Computed values

diamond cubic Si (Fd-3m), Ca_i, charge +1, spin 1/2, about C3v symmetry, nucleus: Si with 4 Si at 2.34 to 2.50 Å and 1 Ca at 2.83 Å, 2.83 Å from the atom with the most spin, mean of 3 alike by HSE06 (remark: probably depends on the cell's size; the isotropic part lacks core polarization) -> isotropic ²⁹Si hyperfine coupling a -1.09 MHz, axial ²⁹Si hyperfine coupling b (A∥ = a + 2b) -4.06 MHz